Simulation summary

Task: estimate the DFT-LDA result for GaAlN2 (space group P3m1) (+1.5% biaxial strain in the (10-10) plane).
Answer: atomic volume 10.9 Å³ per atom

Q: What does MACE-MPA-0 (machine-learned potential) give for AgCrSeTe (space group R3m) (+1.5% biaxial strain in the (0001) plane)?
A: The atomic volume is 29.2 Å³ per atom.

Q: What does MACE-MPA-0 (machine-learned potential) give for TiSiO4 (space group F-43m) (at 1.5 GPa)?
A: The atomic volume is 20.6 Å³ per atom.

Task: estimate the GGA-PBEsol result for HfSiC2 (space group P63mc).
Answer: atomic volume 13.0 Å³ per atom